Computed values

The reaction EtSH → SEt* + H* (by S-H scission; EtSH = ethanethiol) on clean molybdenum (110) surface (A = 1.12 nm² per cell) was studied in r²SCAN+rVV10 (remark: not checked against measurements), where its adsorbed-product state energy with respect to the isolated reactants equals -3.62 eV.